Relaxed structures from a DFT study of MoO2Br2 adsorbed on Mo(110) precovered with 10.7 CO per nm²

They can include metastable forms and reference structures, such as a clean host or a free molecule. Learned potentials proposed many of the starting structures, and made any amorphous part.

A slab (Br2C12Mo65O14), relaxed in rev-vdW-DF2 with the first 32 atoms held:
93
Lattice="10.9074 0 0 -3.6358 10.2836 0 0 0 27.5" pbc="T T F"
Mo 0 0 6
Mo 2.727 0 6
Mo 5.454 0 6
Mo 8.181 0 6
Mo -0.909 2.571 6
Mo 1.818 2.571 6
Mo 4.545 2.571 6
Mo 7.272 2.571 6
Mo -1.818 5.142 6
Mo 0.909 5.142 6
Mo 3.636 5.142 6
Mo 6.363 5.142 6
Mo -2.727 7.713 6
Mo 0 7.713 6
Mo 2.727 7.713 6
Mo 5.454 7.713 6
Mo 0.909 1.285 8.226
Mo 3.636 1.285 8.226
Mo 6.363 1.285 8.226
Mo 9.089 1.285 8.226
Mo 0 3.856 8.226
Mo 2.727 3.856 8.226
Mo 5.454 3.856 8.226
Mo 8.181 3.856 8.226
Mo -0.909 6.427 8.226
Mo 1.818 6.427 8.226
Mo 4.545 6.427 8.226
Mo 7.272 6.427 8.226
Mo -1.818 8.998 8.226
Mo 0.909 8.998 8.226
Mo 3.636 8.998 8.226
Mo 6.363 8.998 8.226
Mo 8.181 0.013 10.449
Mo 1.822 2.574 10.428
Mo 7.289 2.575 10.431
Mo -0.008 7.721 10.444
Mo 2.732 7.702 10.445
Mo 8.152 7.721 10.42
Mo 1.832 10.277 10.441
Mo -0.887 2.578 10.474
Mo 4.571 2.577 10.451
Mo 0.931 5.132 10.481
Mo 3.639 5.149 10.474
Mo 6.353 5.136 10.483
Mo 9.078 5.165 10.451
Mo 5.457 7.721 10.478
Mo -0.915 10.279 10.454
Mo 7.262 10.278 10.476
Mo 2.732 3.681 12.629
Mo -1.007 6.46 12.606
Mo 3.645 1.142 12.658
Mo 6.332 1.222 12.676
Mo 9.067 1.214 12.699
Mo 5.437 3.767 12.692
Mo 8.173 3.799 12.706
Mo 0.002 3.963 12.71
Mo 4.49 6.376 12.74
Mo 7.236 6.449 12.742
Mo 1.782 6.452 12.673
Mo -1.855 8.991 12.678
Mo 0.907 8.966 12.695
Mo 3.648 8.998 12.673
Mo 6.364 8.983 12.658
Mo 0.903 1.256 12.798
O 1.293 3.015 14.033
C 0.171 5.861 14.16
C 0.175 0.123 14.327
O 3.005 6.143 14.306
C 9.461 3.509 14.359
C 7.07 3.586 14.445
C 5.838 6.326 14.439
C 8.236 6.168 14.497
C 4.344 8.676 14.545
C 2.909 0.897 14.551
C 5.717 0.955 14.592
C 8.465 1.05 14.641
C -1.24 8.52 14.561
C 1.57 8.509 14.556
Mo 1.838 4.756 14.948
Br 4.13 3.589 15
O 0.243 5.918 15.44
O 7.229 9.98 15.409
O -1.178 3.429 15.498
O 6.939 3.532 15.606
O 8.464 6.048 15.628
O 5.742 6.231 15.603
O 2.699 0.852 15.691
O 5.571 0.874 15.739
O 1.727 8.326 15.689
O -1.115 8.382 15.701
O 4.542 8.575 15.681
O 8.356 1.015 15.788
Br 1.783 4.049 17.3

A slab (Br2C12Mo65O14, net moment 1.3 μB), relaxed in rev-vdW-DF2 with the first 32 atoms held:
93
Lattice="10.9074 0 0 -3.6358 10.2836 0 0 0 27.5" pbc="T T F"
Mo 0 0 6
Mo 2.727 0 6
Mo 5.454 0 6
Mo 8.181 0 6
Mo -0.909 2.571 6
Mo 1.818 2.571 6
Mo 4.545 2.571 6
Mo 7.272 2.571 6
Mo -1.818 5.142 6
Mo 0.909 5.142 6
Mo 3.636 5.142 6
Mo 6.363 5.142 6
Mo -2.727 7.713 6
Mo 0 7.713 6
Mo 2.727 7.713 6
Mo 5.454 7.713 6
Mo 0.909 1.285 8.226
Mo 3.636 1.285 8.226
Mo 6.363 1.285 8.226
Mo 9.089 1.285 8.226
Mo 0 3.856 8.226
Mo 2.727 3.856 8.226
Mo 5.454 3.856 8.226
Mo 8.181 3.856 8.226
Mo -0.909 6.427 8.226
Mo 1.818 6.427 8.226
Mo 4.545 6.427 8.226
Mo 7.272 6.427 8.226
Mo -1.818 8.998 8.226
Mo 0.909 8.998 8.226
Mo 3.636 8.998 8.226
Mo 6.363 8.998 8.226
Mo -0.002 0.016 10.411
Mo 4.586 2.557 10.436
Mo -1.806 5.125 10.44
Mo 0.875 5.146 10.438
Mo 2.715 7.729 10.449
Mo -0.909 10.282 10.447
Mo 5.459 0.001 10.452
Mo 8.173 0.002 10.464
Mo 1.833 2.594 10.461
Mo 7.278 2.563 10.454
Mo 9.994 2.578 10.454
Mo 6.376 5.125 10.465
Mo 3.635 5.159 10.475
Mo -0.006 7.709 10.458
Mo 5.422 7.719 10.459
Mo 8.159 7.691 10.473
Mo 2.79 3.805 12.539
Mo 7.229 6.436 12.593
Mo 0.868 1.308 12.69
Mo 3.623 1.309 12.69
Mo 6.356 1.274 12.699
Mo 9.089 1.257 12.699
Mo 5.468 3.863 12.659
Mo 8.201 3.855 12.675
Mo 1.797 6.408 12.665
Mo 4.612 6.363 12.658
Mo -1.911 9.048 12.677
Mo 0.814 8.994 12.746
Mo 6.293 8.961 12.697
Mo 0.03 3.921 12.766
Mo -0.955 6.492 12.761
Mo 3.57 8.976 12.77
O 1.713 4.724 14.013
O 3.295 7.206 13.965
C 0.552 7.3 14.16
C 2.864 2.083 14.397
C -2.057 6.988 14.392
C -2.72 9.688 14.436
C 5.625 1.875 14.486
C 0.129 1.982 14.455
C 7.538 4.192 14.544
C -0.821 4.556 14.49
C 2.842 9.634 14.536
C 0.067 9.745 14.489
C 8.405 1.429 14.613
C 5.645 8.6 14.584
Br 4.675 4.975 15.076
Mo 2.295 6.096 15.316
O 2.704 2.396 15.511
O -2.483 7.052 15.479
O 0.639 7.237 15.455
O 5.455 2.046 15.626
O 0.014 2.135 15.606
O -0.852 4.716 15.646
O -2.878 9.799 15.588
O -0.103 9.897 15.631
O 7.375 4.304 15.688
O 5.414 8.393 15.703
O 2.691 9.628 15.691
O 8.25 1.458 15.759
Br 2.305 5.729 17.69

A slab (Br2C12Mo65O14), relaxed in rev-vdW-DF2 with the first 32 atoms held:
93
Lattice="10.9074 0 0 -3.6358 10.2836 0 0 0 27.5" pbc="T T F"
Mo 0 0 6
Mo 2.727 0 6
Mo 5.454 0 6
Mo 8.181 0 6
Mo -0.909 2.571 6
Mo 1.818 2.571 6
Mo 4.545 2.571 6
Mo 7.272 2.571 6
Mo -1.818 5.142 6
Mo 0.909 5.142 6
Mo 3.636 5.142 6
Mo 6.363 5.142 6
Mo -2.727 7.713 6
Mo 0 7.713 6
Mo 2.727 7.713 6
Mo 5.454 7.713 6
Mo 0.909 1.285 8.226
Mo 3.636 1.285 8.226
Mo 6.363 1.285 8.226
Mo 9.089 1.285 8.226
Mo 0 3.856 8.226
Mo 2.727 3.856 8.226
Mo 5.454 3.856 8.226
Mo 8.181 3.856 8.226
Mo -0.909 6.427 8.226
Mo 1.818 6.427 8.226
Mo 4.545 6.427 8.226
Mo 7.272 6.427 8.226
Mo -1.818 8.998 8.226
Mo 0.909 8.998 8.226
Mo 3.636 8.998 8.226
Mo 6.363 8.998 8.226
Mo 0.003 0.009 10.43
Mo 9.994 2.571 10.448
Mo 0.896 5.133 10.422
Mo 6.377 5.095 10.434
Mo 9.087 5.132 10.429
Mo -0.025 7.712 10.448
Mo 2.737 7.743 10.414
Mo 8.158 7.712 10.445
Mo 5.445 0.006 10.462
Mo 1.842 2.599 10.479
Mo 4.555 2.567 10.466
Mo 7.275 2.554 10.463
Mo 3.654 5.147 10.481
Mo 5.448 7.702 10.488
Mo -0.915 10.279 10.46
Mo 4.549 10.28 10.473
Mo 1.88 6.501 12.498
Mo -0.903 6.465 12.634
Mo 9.082 1.226 12.704
Mo 0.865 1.278 12.683
Mo 3.615 1.327 12.723
Mo 6.348 1.253 12.704
Mo 2.707 3.845 12.676
Mo 8.192 3.837 12.684
Mo 0.019 3.917 12.719
Mo 5.478 3.859 12.66
Mo 4.607 6.324 12.659
Mo 7.326 6.451 12.666
Mo 6.311 8.94 12.726
Mo -1.883 9.034 12.694
Mo 0.816 8.992 12.758
Mo 3.57 8.983 12.775
O 3.276 7.166 13.95
C 0.499 7.075 14.055
C 0.055 1.905 14.437
O 1.551 4.273 14.371
C -1.02 4.564 14.363
C 5.553 1.752 14.499
C 2.827 1.889 14.494
C 2.768 9.536 14.547
C -2.699 9.586 14.483
C 0.033 9.557 14.539
C 8.372 1.264 14.615
C 7.478 3.921 14.565
C 7.745 6.765 14.64
C 5.559 8.701 14.595
Br 4.714 4.838 15.082
Mo 2.323 5.803 15.057
O 0.695 6.95 15.327
O -1.043 4.793 15.512
O 5.387 1.893 15.644
O -0.079 2.113 15.576
O 2.65 2.084 15.627
O -2.874 9.72 15.627
O 7.323 3.921 15.715
O 5.327 8.52 15.717
O 2.619 9.525 15.7
O -0.127 9.665 15.686
O 8.216 1.238 15.761
O 7.905 6.864 15.779
Br 2.672 6.166 17.443

A slab (Br2C12Mo65O14), relaxed in rev-vdW-DF2 with the first 32 atoms held:
93
Lattice="10.9074 0 0 -3.6358 10.2836 0 0 0 27.5" pbc="T T F"
Mo 0 0 6
Mo 2.727 0 6
Mo 5.454 0 6
Mo 8.181 0 6
Mo -0.909 2.571 6
Mo 1.818 2.571 6
Mo 4.545 2.571 6
Mo 7.272 2.571 6
Mo -1.818 5.142 6
Mo 0.909 5.142 6
Mo 3.636 5.142 6
Mo 6.363 5.142 6
Mo -2.727 7.713 6
Mo 0 7.713 6
Mo 2.727 7.713 6
Mo 5.454 7.713 6
Mo 0.909 1.285 8.226
Mo 3.636 1.285 8.226
Mo 6.363 1.285 8.226
Mo 9.089 1.285 8.226
Mo 0 3.856 8.226
Mo 2.727 3.856 8.226
Mo 5.454 3.856 8.226
Mo 8.181 3.856 8.226
Mo -0.909 6.427 8.226
Mo 1.818 6.427 8.226
Mo 4.545 6.427 8.226
Mo 7.272 6.427 8.226
Mo -1.818 8.998 8.226
Mo 0.909 8.998 8.226
Mo 3.636 8.998 8.226
Mo 6.363 8.998 8.226
Mo 0.005 0.003 10.42
Mo 7.267 2.564 10.45
Mo 9.998 2.564 10.438
Mo -1.809 5.131 10.415
Mo 0.896 5.139 10.439
Mo 2.748 7.735 10.41
Mo -0.91 10.281 10.449
Mo 5.45 0.006 10.457
Mo 8.185 0.005 10.461
Mo 1.836 2.584 10.462
Mo 4.538 2.591 10.482
Mo 3.647 5.149 10.479
Mo 6.379 5.127 10.474
Mo -0.003 7.708 10.451
Mo 5.435 7.712 10.457
Mo 8.172 7.684 10.479
Mo 4.589 6.367 12.649
Mo 7.263 6.401 12.6
Mo 1.856 6.481 12.558
Mo 9.089 1.24 12.688
Mo 0.89 1.273 12.684
Mo 3.618 1.287 12.713
Mo 6.354 1.295 12.698
Mo 0.005 3.846 12.651
Mo 8.208 3.837 12.651
Mo 5.468 3.867 12.667
Mo -1.869 9.005 12.69
Mo 0.84 9.009 12.712
Mo 3.574 9.021 12.747
Mo 6.322 8.951 12.688
Mo 2.711 3.858 12.755
Mo -0.895 6.433 12.773
O 3.308 7.286 13.938
C 0.663 6.856 14.189
C 5.603 2.006 14.447
C 0.146 1.845 14.482
C -0.45 4.411 14.549
C -1.945 6.822 14.461
C 0.042 9.368 14.544
C -2.719 9.523 14.462
C 2.765 9.72 14.476
C 8.407 1.346 14.607
C 2.87 1.655 14.556
C 7.823 4.028 14.631
C 5.584 8.775 14.563
O 2.333 4.167 14.761
Br 5.264 5.35 15.056
Mo 2.73 5.848 15.155
O 0.946 6.86 15.429
O 0.01 1.941 15.633
O 5.449 2.218 15.586
O -2.344 6.884 15.555
O -2.876 9.619 15.613
O 2.609 9.734 15.632
O 2.714 1.738 15.701
O -0.485 4.572 15.697
O 5.344 8.628 15.69
O -0.131 9.403 15.692
O 8.247 1.327 15.752
O 7.746 4.074 15.783
Br 2.99 6.274 17.533

A slab (Br2C12Mo65O14), relaxed in rev-vdW-DF2 with the first 32 atoms held:
93
Lattice="10.9074 0 0 -3.6358 10.2836 0 0 0 27.5" pbc="T T F"
Mo 0 0 6
Mo 2.727 0 6
Mo 5.454 0 6
Mo 8.181 0 6
Mo -0.909 2.571 6
Mo 1.818 2.571 6
Mo 4.545 2.571 6
Mo 7.272 2.571 6
Mo -1.818 5.142 6
Mo 0.909 5.142 6
Mo 3.636 5.142 6
Mo 6.363 5.142 6
Mo -2.727 7.713 6
Mo 0 7.713 6
Mo 2.727 7.713 6
Mo 5.454 7.713 6
Mo 0.909 1.285 8.226
Mo 3.636 1.285 8.226
Mo 6.363 1.285 8.226
Mo 9.089 1.285 8.226
Mo 0 3.856 8.226
Mo 2.727 3.856 8.226
Mo 5.454 3.856 8.226
Mo 8.181 3.856 8.226
Mo -0.909 6.427 8.226
Mo 1.818 6.427 8.226
Mo 4.545 6.427 8.226
Mo 7.272 6.427 8.226
Mo -1.818 8.998 8.226
Mo 0.909 8.998 8.226
Mo 3.636 8.998 8.226
Mo 6.363 8.998 8.226
Mo 5.442 0.008 10.418
Mo 7.26 2.578 10.418
Mo 9.078 5.149 10.417
Mo -0.012 7.721 10.418
Mo 8.18 0 10.488
Mo -0.909 2.571 10.488
Mo 1.838 2.557 10.458
Mo 4.548 2.568 10.458
Mo 0.909 5.142 10.487
Mo 3.656 5.128 10.457
Mo 6.366 5.139 10.457
Mo -2.723 7.71 10.457
Mo 2.727 7.713 10.487
Mo 5.474 7.699 10.457
Mo -3.616 10.269 10.459
Mo -0.906 10.281 10.458
Mo 9.063 1.304 12.625
Mo -0.026 3.875 12.624
Mo 1.791 6.446 12.625
Mo 3.61 9.017 12.625
Mo 0.916 1.28 12.685
Mo 3.655 1.272 12.712
Mo 6.365 1.285 12.662
Mo 5.474 3.843 12.711
Mo 2.735 3.851 12.683
Mo 8.183 3.855 12.66
Mo -0.907 6.427 12.661
Mo 4.553 6.421 12.682
Mo 7.292 6.413 12.707
Mo -1.798 8.985 12.712
Mo 0.911 8.998 12.661
Mo 6.37 8.993 12.684
C -0.033 1.951 14.34
C 1.771 4.517 14.329
C 3.596 7.098 14.328
C 5.42 9.674 14.338
C 2.977 1.757 14.571
C 4.78 4.338 14.561
C 6.611 6.903 14.562
C -2.473 9.465 14.574
C 6.155 1.446 14.694
C 7.98 4.007 14.692
C -1.108 6.575 14.695
C 0.721 9.14 14.697
O -0.405 2.215 15.421
O 1.386 4.774 15.408
O 3.215 7.362 15.407
O 5.044 9.952 15.413
O 2.787 1.895 15.709
O 4.582 4.477 15.698
O 6.422 7.04 15.7
O -2.664 9.599 15.712
O 6.082 1.504 15.844
O 7.912 4.058 15.843
O -1.177 6.624 15.845
O 0.656 9.187 15.848
O 4.677 8.255 18.074
Br 2.299 5.924 18.568
Br 6.226 5.369 18.86
Mo 4.416 6.931 19.092
O 4.382 7.519 20.675
